Simulation summary

tetragonal MnFeAu₄Zn₂ in P4/mmm / BEEF-vdW (remark: doubtful: it includes the strain energy of another functional's geometry) / MnAu₂Zn–FeAu₂Zn mixing energy (Fm3̄m endmembers as reference): -3.816 meV per atom